DFT results

- scheelite-type YVO4 in I41/a: r²SCAN shifted to the HSE06 gap direct absorption edge (α = 1 μm⁻¹) 4.52 eV, theoretical absorption onset energy minus bandgap 0.12 eV, direct absorption edge (α = 10 μm⁻¹) 4.80 eV, α at 589 nm (direct transitions only) 0.00 per μm, photovoltaic efficiency limit of a 0.5 μm film from direct optical transitions 0.0 %